{"formula": "interstitial oxygen in amorphous indium gallium oxide (In:Ga = 1:1)", "case": "at a site where it rests at charge 0 as a peroxide ion, with O bonded to Ga at 1.92 Å, In at 2.27 Å, and O bonded to Ga at 1.91 Å, Ga at 2.05 Å, Fermi level at the conduction band minimum, against ½O2", "xc": "DFT (r2SCAN)", "remark": "a learned potential made the glass; not checked against measurements, and a related check on crystals missed; a single hole may be bound too weakly; one site in one model", "E_form, charge state -1 [eV]": 0.49}
{"formula": "amorphous HfO2 with 6.7 OH per nm²", "case": "reaction O-H* + Hf(MeCp)2Me(OMe) → O-Hf(MeCp)2Me* + MeOH (Hf(MeCp)2Me(OMe) = methoxo(methyl)bis(methylcyclopentadienyl)hafnium) at a full inhibitor layer of acetylacetone (enol) (bound by Hacac + OH* → C5H7O2* + H2O; 3.3 per nm²), 1.19 nm² cell", "xc": "HSE06-D3(BJ)//r2SCAN+rVV10", "remark": "not checked against measurements; a spectator ligand has slipped on or left its metal; a surface atom is drawn up, over an unknown barrier; one patch of a glass that a learned potential made", "ΔEr for forming the adsorbed products from the non-interacting reactants [eV]": 1.84, "reaction energy to the fully separated products, referenced to the separated reactants [eV]": 2.74}